First-principles data

At the optB88-vdW on rev-vdW-DF2 geometries level, an ordered monolayer of the phosphonic acid C10H6F17O3P (R-PO(OH)2 → RPO3H* + ½ H2, R = 1H,1H,2H,2H-perfluorodecyl) on bare Rh(111) (remark: not checked against measurements; a small difference, which magnifies errors) shows a ΔE<sub>rxn</sub> per additional molecule for a coverage change from 2.30 to 2.68 nm⁻² (exothermic if negative) of -3.7 eV and a ΔE<sub>rxn</sub> per additional molecule for a coverage change from 2.68 to 3.22 nm⁻² (exothermic if negative) of -3.1 eV.

At the BEEF-vdW on rev-vdW-DF2 geometries level, an ordered monolayer of the phosphonic acid C12H27O3P (R-PO(OH)2 → RPO3H* + ½ H2, R = dodecyl) on clean Ru(0001) single-crystal surface (remark: not checked against measurements; a small difference, which magnifies errors) shows a ΔE<sub>rxn</sub> per additional molecule for a coverage change from 3.17 to 3.97 nm⁻² (exothermic if negative) of -2.2 eV and a ΔE<sub>rxn</sub> per additional molecule for a coverage change from 3.97 to 4.54 nm⁻² (exothermic if negative) of -0.6 eV.